DFT results

r2SCAN meta-GGA run on rhombohedral Bi1 La1 O3 [#161] finished: shear modulus = 18 GPa, E = 48 GPa